Crystal & Case & Method & Remark & Result \\
\hline
chlorinated monoclinic HfO2(-111), with 2.3 terminal Cl and 6.9 bridging Cl per nm² & reaction Cl* + aniline → NHPh* + HCl, 1.31 nm² cell, gas at 10 Pa & transition-state theory on r2SCAN+rVV10 & this method missed its lab check on sticking probabilities; a lower path may exist; includes the strain of a crowded layer; the saddle may be that of another motion & Arrhenius activation energy of the reaction from the adsorbed state (250 °C) 1.50 eV; log10 of the prefactor of the reaction from the adsorbed state in s⁻¹ (250 °C) 11.3; log10 of the rate constant of the reaction from the adsorbed state in s⁻¹ (250 °C) -3.1; log10 of the reverse rate constant in s⁻¹ (250 °C) 7.6; log10 of the reaction probability per collision (250 °C) -15.0 \\
methylated amorphous SiO2 (a model of SiOCH), with 2.8 Si-CH3 and 1.4 OH per nm², carrying the product of O-H* + Mo(PhEt)2 → O-Mo(PhEt)(PhEt·H)* & reaction Mo(PhEt)(PhEt·H)* + H2 → MoH(PhEt)(PhEt·H)* + H* (with that H on an atom that held the fragment), 1.45 nm² cell & r2SCAN+rVV10 & not checked against measurements; a product has no bond to the surface, and might desorb; one patch of a glass that a learned potential made; other bonds change too; the precursor's own reaction is doubtful; the slab may have a lower form & reaction energy (from the separated reactants to the adsorbed products) -0.18 eV \\
bare (110) face of tungsten & reaction MoO2Cl2 → MoOCl2* + O* at a full inhibitor layer of butanethiol (bound by BuSH → C4H9S* + ½ H2; 6.1 per nm²), less one molecule per cell,, 1.48 nm² cell, gas at 10 Pa & transition-state theory on rev-vdW-DF2//r2SCAN+rVV10 & not checked against measurements; from a constrained structure, not a true saddle; the rate leaves out the wait in a deeper state, so may be far too fast; the reference layer relaxed to a lower form; the top may be a constrained point on the way into the layer; with estimated vibrations & log10 of the reverse rate constant in s⁻¹ (400 °C) -11.8; log10 of the reaction probability per collision (400 °C) -1.9 \\
clean TiN(100) surface & reaction ZnEt2 → ZnEt* + Et* (ZnEt2 = diethylzinc) at a full inhibitor layer of butanethiol (bound by BuSH → C4H9S* + ½ H2; 5.6 per nm²), less one molecule per cell,, 1.78 nm² cell, gas at 10 Pa & transition-state theory on optB88-vdW//r2SCAN+rVV10 & not checked against measurements; from a constrained structure, not a true saddle; other bonds change too; the inhibitors move aside, over an unknown barrier; the reference layer relaxed to a lower form; the top may be a constrained point on the way into the layer; with estimated vibrations & log10 of the rate constant of the reaction from the adsorbed state in s⁻¹ (250 °C) 3.0 \\
bare Pt(111) & H2O adsorbed on a full inhibitor layer of trimethoxy(propyl)silane (bound by Si(nPr)(OMe)3 → SiC6H15O3* + ½ H2; 1.8 per nm²), 1.67 nm² cell & r2SCAN+rVV10 & - & shortest distance from the molecule's H to the surface's O 1.98 Å; net Bader charge of the adsorbed molecule -0.02 e \\
Ge(100)-2×1:H, with a single H on every dimer atom & reaction Ru(tmm)(CO)3 → Ru(tmm)(CO)2* + CO (Ru(tmm)(CO)3 = tricarbonyl(trimethylenemethane)ruthenium), 1.28 nm² cell & r2SCAN+rVV10 & not checked against measurements & reaction energy (from the separated reactants to the adsorbed products) 0.43 eV; reaction energy (from the separated reactants to the separated products) 0.54 eV; desorption energy of the gaseous product 0.10 eV \\
bare (0001) face of ruthenium & tricarbonyl(trimethylenemethane)ruthenium adsorbed on a full inhibitor layer of 1,2-ethanedithiol (bound by ethanedithiol → C2H5S2* + ½ H2; 3.2 per nm²), 1.57 nm² cell, gas at 10 Pa & transition-state theory on rev-vdW-DF2//r2SCAN+rVV10 & not checked against measurements; with estimated vibrations & log10 of the equilibrium fractional coverage by the intact molecule, ignoring reactions (250 °C) -11.1 \\
bare (111) face of copper & HfCl4 adsorbed on a full inhibitor layer of benzoic acid (bound by PhCOOH → C7H5O2* + ½ H2; 5.4 per nm²), less one molecule per cell,, 1.48 nm² cell, gas at 10 Pa & transition-state theory on r2SCAN+rVV10 & not checked against measurements; with estimated vibrations & log10 of the equilibrium fractional coverage by the intact molecule, ignoring reactions (250 °C) -9.9 \\